Within DFT-LDA, a neutral H interstitial in InBi (I4/m) (24-atom cell, In-rich) is found to have a formation energy E_f of 0.35 eV.

A neutral Ni vacancy (next to 8 Al and 6 Ni) in Ni3CuAl2 (P4/mmm) (24-atom cell, from the pure elements) was studied in BLYP (remark: doubtful: it includes the strain energy of another functional's geometry), where its formation energy E_f equals 0.58 eV.

The neutral Ga vacancy (next to 6 Ga, 4 Pt and 4 Ru) in Ru2PtGa3 (P4/mmm, no. 123) (supercell size: 24 atoms, reference: pure elements) was studied in HSE06 hybrid DFT (remark: doubtful: it includes the strain energy of another functional's geometry), where its formation energy E_f equals 2.94 eV.

The neutral Hf vacancy (14-fold site) in Hf6FeGe2 (P31m, no. 157) (supercell size: 27 atoms, reference: pure elements) was studied in r2SCAN meta-GGA, where its formation energy E_f equals 2.67 eV.

The neutral Mg vacancy (site 2 of 2) in MgS (magnesium monosulfide) (Pmmn, no. 59) (S-rich limit, 72-atom supercell) was studied in DFT (PBEsol), where its formation energy E_f equals 3.26 eV.

Within r2SCAN meta-GGA, a neutral Cd antisite on the Zn site in ZnCd3Se4 (P-43m, no. 215) (supercell size: 32 atoms, reference: pure elements) is found to have a formation energy E_f of 0.16 eV.

The neutral Mn vacancy in Zr2MnZn (P4/mmm, no. 123) (supercell size: 32 atoms, reference: pure elements) was studied in HSE06 hybrid DFT (remark: doubtful: it includes the strain energy of another functional's geometry), where its formation energy E_f equals -0.18 eV.

Within vdW-DF, a neutral N interstitial in Y8GaTe4S3 (R-3m) (32-atom cell, from the pure elements) (remark: doubtful: it includes the strain energy of another functional's geometry) is found to have a formation energy E_f of -1.09 eV.

Within DFT (PBEsol), a neutral Cd antisite on the Ba site in double perovskite Ba2CdTeO6 (supercell size: 30 atoms, reference: pure elements) (remark: doubtful: the cell's symmetry or starting geometry may have kept it from a lower structure) is found to have a formation energy E_f of 6.25 eV.

Within SOGGA11, the neutral In vacancy in Zr7In (Fm-3m, no. 225) (In-rich limit, 32-atom supercell) (remark: doubtful: it includes the strain energy of another functional's geometry) is found to have a formation energy E_f of 2.66 eV.

The neutral P vacancy (site 3 of 3) in Ga6P3As2Sb (Pmm2, no. 25) (supercell size: 24 atoms, reference: pure elements) was studied in MACE-MPA-0 (machine-learned potential), where its formation energy E_f equals 2.17 eV.

The neutral Cr vacancy in 4H-BaCrO3 (P6_3/mmc, no. 194) (supercell size: 40 atoms, reference: pure elements) was studied in DFT (PBEsol) (remark: not the ground state), where its formation energy E_f equals 3.62 eV.

The neutral Ba vacancy (8-fold site) in Ba2AlTe4 (P2_1/m, no. 11) (supercell size: 28 atoms, reference: pure elements) was studied in AM05 (remark: doubtful: it includes the strain energy of another functional's geometry), where its formation energy E_f equals 5.20 eV.

Within PET-OMat-S (machine-learned potential), a neutral Br antisite on the Cl site in Cs4Cl3Br (Pm-3m, no. 221) (supercell size: 32 atoms, reference: pure elements) is found to have a formation energy E_f of 0.41 eV.

Within DFT (PBEsol), the neutral Na vacancy in NaBa3IrO6 (R-3c, no. 167) (supercell size: 44 atoms, reference: pure elements) is found to have a formation energy E_f of 2.39 eV.

Within DFT (PBEsol), the neutral Zn vacancy (site 1 of 4) in Mg3ScZn8 (P3m1, no. 156) (supercell size: 36 atoms, reference: pure elements) is found to have a formation energy E_f of 0.86 eV.

Within DFT (PBEsol), the neutral Ir vacancy (next to 2 Ir and 10 Ni) in Ir3Ni5 (Cmmm, no. 65) (Ni-rich limit, 32-atom supercell) is found to have a formation energy E_f of 1.68 eV.

A neutral Mg antisite on the Ti site in MgTiCu4 (P4/mmm, no. 123) (supercell size: 24 atoms, reference: pure elements) was studied in r2SCAN meta-GGA, where its formation energy E_f equals 0.22 eV.

The neutral Ag vacancy in Ca2YAg (P4mm, no. 99) (supercell size: 32 atoms, reference: pure elements) was studied in SevenNet-0 (machine-learned potential), where its formation energy E_f equals 1.11 eV.

A neutral S vacancy (site 4 of 4) in SnGe4S4Se (Cm) (30-atom cell, from the pure elements) was studied in r2SCAN+rVV10, where its formation energy E_f equals 1.99 eV.

A neutral Pd-on-Si antisite in Pd4Ni2Ge2Si (Amm2) (36-atom cell, from the pure elements) was studied in PET-OMat-S (machine-learned potential), where its formation energy E_f equals 3.43 eV.

A neutral Ti antisite on the Ru site (next to 8 Ru and 4 Ti) in TiNbRu6 (P4/mmm, no. 123) (supercell size: 32 atoms, reference: pure elements) was studied in DFT (PBEsol), where its formation energy E_f equals -0.66 eV.

A neutral Se-on-Pt antisite (next to 6 Se) in Sn2Pt2SSe7 (P1) (36-atom cell, from the pure elements) was studied in HSE06 hybrid DFT (remark: doubtful: it includes the strain energy of another functional's geometry), where its formation energy E_f equals 2.60 eV.

Within PET-MAD-S 1.6 (machine-learned potential), the neutral In vacancy (12-fold site) in Y3AgIn5 (P31m, no. 157) (supercell size: 27 atoms, reference: pure elements) is found to have a formation energy E_f of 1.49 eV.